Calculated properties

Compound, Space group, Case, Theory, Remark, Spin polarisation near the Fermi level [%], Highest spin moment of any atom [μB]
FeCu8, I4/mmm, "(001) surface, 3.5 Å film", DFT (r2SCAN), not the ground state, -12.99, 3.216